First-principles data

| Formula | Space group | Theory | Result |
|---|---|---|---|
| copper zinc silicon selenide (Cu2ZnSiSe4) | Pmn21, no. 31 | r2SCAN meta-GGA | rms displacement along one axis (Se, 0 K) 4.2 pm; rms displacement along one axis (Se, 300 K) 9.3 pm |
| MgCdSn2As4 | I-4 | r2SCAN meta-GGA | rms displacement along one axis (Mg, 0 K) 6.1 pm; rms displacement along one axis (Mg, 300 K) 12.2 pm; rms displacement along one axis (As, 0 K) 4.4 pm; rms displacement along one axis (As, 300 K) 10.7 pm; rms displacement along one axis (Cd, 0 K) 4.6 pm; rms displacement along one axis (Cd, 300 K) 13.1 pm |
| AlZn2AgS4 | I-42m, no. 121 | r2SCAN meta-GGA | rms displacement along one axis (Al, 0 K) 5.1 pm; rms displacement along one axis (Al, 300 K) 9.2 pm; rms displacement along one axis (S, 0 K) 5.0 pm; rms displacement along one axis (S, 300 K) 9.7 pm; rms displacement along one axis (Zn, 0 K) 4.9 pm; rms displacement along one axis (Zn, 300 K) 10.9 pm |
| AlZnPS | R3m, no. 160 | r2SCAN meta-GGA | rms displacement along one axis (Zn, 0 K) 4.8 pm; rms displacement along one axis (Zn, 300 K) 10.4 pm |
| BeHg3Te4 | I-42m, no. 121 | r2SCAN meta-GGA | rms displacement along one axis (Be, 0 K) 7.4 pm; rms displacement along one axis (Be, 300 K) 12.6 pm; rms displacement along one axis (Te, 0 K) 4.1 pm; rms displacement along one axis (Te, 300 K) 12.7 pm; rms displacement along one axis (Hg, 0 K) 4.7 pm; rms displacement along one axis (Hg, 300 K) 17.7 pm |
| Ga2BaSe4 | Cccm, no. 66 | r2SCAN meta-GGA | rms displacement along one axis (Ga, 0 K) 4.5 pm; rms displacement along one axis (Ga, 300 K) 11.2 pm; rms displacement along one axis (Se, 0 K) 4.5 pm; rms displacement along one axis (Se, 300 K) 11.4 pm; rms displacement along one axis (Ba, 0 K) 4.3 pm; rms displacement along one axis (Ba, 300 K) 12.2 pm |
| SnAg2BaS4 | I222, no. 23 | r2SCAN meta-GGA | rms displacement along one axis (S, 0 K) 5.7 pm; rms displacement along one axis (S, 300 K) 11.9 pm; rms displacement along one axis (Ag, 0 K) 5.4 pm; rms displacement along one axis (Ag, 300 K) 16.6 pm; rms displacement along one axis (Sn, 0 K) 4.0 pm; rms displacement along one axis (Sn, 300 K) 10.5 pm |
| TiSc2O5 | Cmc21, no. 36 | r2SCAN meta-GGA | rms displacement along one axis (O, 0 K) 5.6 pm; rms displacement along one axis (O, 300 K) 8.0 pm; rms displacement along one axis (Sc, 0 K) 3.9 pm; rms displacement along one axis (Sc, 300 K) 6.3 pm; rms displacement along one axis (Ti, 0 K) 3.8 pm; rms displacement along one axis (Ti, 300 K) 6.2 pm |